DFT results

| crystal | symmetry | functional | elastic constant C44 [GPa] | Poisson's ratio (Hill average) | longitudinal speed of sound in a polycrystal [km/s] | transverse speed of sound in a polycrystal [km/s] | elastic Debye temperature [K] |
|---|---|---|---|---|---|---|---|
| Sc4Pd5In | P4/mmm | SevenNet-l3i5 (machine-learned potential) | 22.77 | 0.422 | 4.262 | 1.568 | 201.1 |
| Sc2PdCu | Fm-3m | HISS | 40.06 | 0.333 | 5.076 | 2.542 | 325.5 |
| HgTi<sub>2</sub>C | R-3m | PET-OMat-S (machine-learned potential) | 61.13 | 0.236 | 5.186 | 3.048 | 407.7 |
| Rb<sub>2</sub>TaSBr<sub>5</sub> | I4mm | PET-OMAD-S (machine-learned potential) | 7.62 | 0.286 | 2.192 | 1.200 | 126.4 |